Computed values

mTASK predicts that the (100) surface of orthorhombic NaAgN₂O₄ (Fdd2) (thickness t = 9.6 Å) has a computed smallest valence-to-conduction band gap at the same k-point of 2.942 eV.
hybrid DFT (HSE06) predicts that the (11-20) surface of Ga2PSb (P3m1) (4.1 Å film) has a computed smallest valence-to-conduction band gap at the same k-point of 2.305 eV.
HSE06+D3 gives monoclinic MgPb₂I₆ (C2/m) a computed smallest valence-to-conduction band gap at the same k-point of 3.470 eV.
HSEsol gives the (112̄0) surface of rhombohedral KAgF₆ (R3̄m) (thickness t = 7.7 Å) a computed smallest valence-to-conduction band gap at the same k-point of 3.733 eV.
DFT (PBEsol) predicts that the (010) surface of orthorhombic InGa₂Sb₃ (Cmc2₁) (thickness t = 11.4 Å) has a computed smallest valence-to-conduction band gap at the same k-point of 0.499 eV.
rVV10 gives orthorhombic AgHS (Aem2) a computed smallest valence-to-conduction band gap at the same k-point of 2.138 eV.
DFT (PBEsol) gives the (112̄0) surface of rhombohedral BaLaNO (R3m) (thickness t = 7.5 Å) a computed smallest valence-to-conduction band gap at the same k-point of 1.133 eV.
sX-LDA predicts that a (112̄0)-cut slab of ZnAlPS (film thickness ~13 Å, plane indexed on the ordered lattice, N replacing the outermost P atoms) has a computed smallest valence-to-conduction band gap at the same k-point of 2.332 eV.